Calculations on Sc8Si4CN (Cmmm) with MS-PBEl (remark: doubtful: it includes the strain energy of another functional's geometry) yield an energy of mixing from Sc4Si2N and Sc4Si2C in the I4/mmm structure of -1.587 meV/atom.